Simulation summary

compound, method, shortest adsorbate-to-substrate C–Ir bond distance [Å], longest carbon-carbon bond length in the adsorbate [Å], adsorbate C–H bond length [Å], adsorbate C–O bond length [Å]
CHC(C)O adsorbed on Ir(100), rev-vdW-DF2, 1.92, 1.51, 1.10, 1.21